Simulation summary

Task: estimate the HSE06-D3(BJ) on r2SCAN+rVV10 geometries result for a bilayer of GaSe-type Ga2SSe (S-Ga-Ga-Se from the bottom) on GaS in AbbA AccA stacking (site letters run upward, cations lowercase and anions uppercase, layers constrained to equal in-plane lattice constants) (remark: not checked against measurements; sensitive to the layer spacing, which this method didn't relax).
Answer: energy vs. the AbbA BaaB stacking 91.42 meV per unit cell